At the r²SCAN level, CaMgGa3 in I-4m2 shows a resistivity times mean free path, ρλ (along c) of 32.81 10⁻¹⁶ Ω m².